Simulation summary

tetragonal GeIrY in #129 | r2SCAN | nearest neighbours (Ir–Ge): 2.56 Å | nearest neighbours (Y–Ge): 2.99 Å
monoclinic ClCsO₃S in #14 | r2SCAN | electron mass (at 16° from the normal to the bc plane): 1.8 m_e | electron mass (along b): 3.4 m_e | electron mass (at 16° from c): 12 m_e
tetragonal F₁₀K₄Pu in #87 | r2SCAN | volume: 17.3 Å³ per atom
NiRhGe2 in Pmn21 | r2SCAN | colour CIELAB (L*): 78 | colour CIELAB (a*): 1 | colour CIELAB (b*): 2 | colour CIELAB (C*): 2
tetragonal HfMn₂Ti₃ in #123 | r2SCAN | mean Bader charge (Hf): -0.31 e | mean Bader charge (Ti): 0.84 e | mean Bader charge (Mn): -1.10 e
cubic LiOsSiV in #216 | r2SCAN + SOC | valence spin splitting: 6 meV | valence spin splitting coefficient α: 0.23 eV Å | conduction spin splitting: 0.00 meV
monoclinic C₃H₂F₃N₃S in #14 | r2SCAN + SOC | valence spin splitting: 0.00 meV | valence spin splitting coefficient α: 0.00 eV Å | conduction spin splitting: 0.00 meV | conduction spin splitting coefficient α: 0.00 eV Å
RbAgTe in Pmma | r2SCAN+rVV10 | volume: 36.1 Å³ per atom
LaAu2Ga2Sn in P-3m1 | r2SCAN | permittivity at 633 nm (ε1): -11 | permittivity at 633 nm (ε2): 23
orthorhombic Li₄Lu₂O₅ in #65 | r2SCAN | electron mass (along b): 0.66 m_e | electron mass (along a): 0.68 m_e | electron mass (along c): 0.75 m_e
tetragonal Ca₂PtSi₂ in #127 | r2SCAN | resistivity times mean free path along worst axis: 57.2 ×10⁻¹⁶ Ω m²
monoclinic Cu₄Ga₂LaY₂ in #12 | r2SCAN | formation energy: -0.40 eV per atom
tetragonal CRuSnY₂ in #123 | r2SCAN | reflectance (450 nm): 54 % | reflectance (550 nm): 51 % | reflectance (633 nm): 52 % | reflectance (650 nm): 52 %
hexagonal Co₃Ir in #194 | r2SCAN | absorption of a small sphere in water (400 to 700 nm): 8.5 μm²/μm³ | absorption of a small sphere in water (700 to 1350 nm): 3.3 μm²/μm³
tetragonal Mg₂PdSn₂ in #141 | r2SCAN | formation energy: -0.39 eV per atom
hexagonal BiHfPZr in #187 | r2SCAN | formation energy: -1.02 eV per atom
tetragonal F₁₃InSb₄ in #82 | r2SCAN | field gradient Vzz (In): -3.66 ×10²¹ V/m² | field gradient's asymmetry (In): 0.00 | quadrupole coupling size (In): 68.3 MHz | highest NQR line (In): 11.4 MHz | field gradient Vzz (Sb): -37.0 ×10²¹ V/m² | field gradient's asymmetry (Sb): 0.12
TaCrAlC in P63mc | r2SCAN | sizes of spin moments (with spin-orbit coupling, Cr): 1.77 μB
tetragonal Al₂BCo₂La in #123 | r2SCAN + SOC | orbital moments (spins along c, Co): 0.021 μB | orbital moments (spins along c, B): -0.003 μB | orbital moments (spins along a, Co): 0.028 μB | orbital moments (spins along a, B): 0.001 μB
orthorhombic Ga₁₀SnZn₂ in #69, 119Sn Mössbauer spectrum | r2SCAN | isomer shift against CaSnO3 or SnO2 (Sn): 3.05 mm/s
hexagonal La₃Pd₂PtSn₃ in #189 | r2SCAN | mean Bader charge (La): 1.46 e | mean Bader charge (Pd): -1.20 e | mean Bader charge (Pt): -1.42 e | mean Bader charge (Sn): -0.18 e
tetragonal Cl₄Fr₂Yb in #139 | r2SCAN+rVV10 | volume: 35.7 Å³ per atom
hexagonal Ge₂In₃IrSc₃ in #189 | r2SCAN (remark: metallic, and in good metals electrons carry most of the heat) | bulk over shear modulus: 1.75 | longitudinal sound speed: 4.81 km/s | transverse sound speed: 2.74 km/s | mean sound speed: 3.04 km/s | Debye temperature: 334 K | minimum lattice thermal conductivity: 0.78 W/(m K)
orthorhombic FO₅V₃ in #31 | HSE06 | sizes of the largest moments within atomic spheres (V): 1.44 μB